Computed values

Compound & Case & Functional & Quadrupole coupling eQVzz/h of ⁶⁹Ga [MHz] & Net spin on the atom (in its Voronoi cell) [electrons] \\
\hline
wurtzite gallium mononitride & gallium vacancy next to an aluminum atom occupying a gallium lattice site (V$_{\mathrm{Ga}}$–Al$_{\mathrm{Ga}}$), charge -1, spin 1, about C1 symmetry, nucleus: Ga with 4 N at 1.92 to 1.96 Å, 1.92 Å from the atom with the most spin, the highest in isotropic coupling's size of 3 such & PBEsol on HSE06 geometries & 11.1 & -0.002 \\